## the reaction BH2* → BH* + H* on Mo(111)
harmonic transition-state theory on RPBE//rev-vdW-DF2 results
log10 of the forward rate coefficient in s⁻¹ at 200 °C: 8.7
log10 of the forward rate coefficient in s⁻¹ at 300 °C: 9.5
log10 of the forward rate coefficient in s⁻¹ at 400 °C: 10.1
log10 of the reverse rate coefficient in s⁻¹ per surface site at 300 °C, for unit coverages of the reacting species: 8.5

## the reaction CHNH2* → CHNH* + H* on Si/Ti-terminated C54-TiSi2(131) (axes a < b < c)
harmonic transition-state theory on r2SCAN+rVV10//rev-vdW-DF2 results
remark: the same calculation in rev-vdW-DF2 missed its lab check on barriers
log10 of the forward rate coefficient in s⁻¹ at 200 °C: 3.0
log10 of the forward rate coefficient in s⁻¹ at 300 °C: 4.8
log10 of the forward rate coefficient in s⁻¹ at 400 °C: 6.0
log10 of the reverse rate coefficient in s⁻¹ per surface site at 300 °C, for unit coverages of the reacting species: 3.6